Simulation summary

| crystal | case | theory | remark | mean bond length ⟨r⟩ of the stretching bonds [Å] |
|---|---|---|---|---|
| α-cristobalite SiO2(101) with 4.9 single silanols per nm² | band of the antisymmetric Si-O stretch of O bonded to C and Si (mixed with the O-C stretch of CH3 bonded to O; one mode per cell) at the reacting site after the step O-H* + SiPh(OMe)3 → O-SiPh(OMe)2* + MeOH, 1.6 nm² cell | rev-vdW-DF2 | the product may have lower forms | 1.654 |
| β-Si₃N₄(0001) with 6.0 NH₂/nm² and 6.0 NH/nm² | band of the free N-H stretch of hydrogen-bonded NH2 bonded to Si (the higher in wavenumber of 2 such; one mode per cell) at the reacting site after the step N-HfCl(NH2)2* + NH3 → N-Hf(NH2)3* + HCl (earlier: HfCl4 binds at N-H and loses Cl as HCl, then NH3 replaces the grafted group's Cl with NH2, releasing HCl (twice)), 1.5 nm² cell | rev-vdW-DF2 | the product may have lower forms | 1.022 |
| hydroxylated monoclinic HfO2(-111), with 2.3 terminal OH and 2.3 bridging OH per nm² | band of the Hf-O stretch of O bonded to Hf and Si (the higher in wavenumber of 2 such; one mode per cell) at the reacting site after the step O-H* + SiH3(NSi2H6) → O-SiH3* + disilazane, 1.3 nm² cell | rev-vdW-DF2 | the product may have lower forms | 2.041 |